Simulation summary

1. O adsorbed on Ta(110), 1.6 oxygen atoms per square nanometre, energetically most favourable site: rev-vdW-DF2 (remark: this method missed its lab check on pure metals) binding energy of O on the surface with respect to gaseous H2O − H2 (negative when exothermic) -2.72 eV
2. atomic S on the Rh(111) surface, 1.8 S atoms/nm², most stable site: BEEF-vdW on rescaled rev-vdW-DF2 geometries (remark: the same calculation in rev-vdW-DF2 missed its lab check on pure metals) binding energy of S on the surface with respect to gaseous H2S − H2 (negative when exothermic) -2.14 eV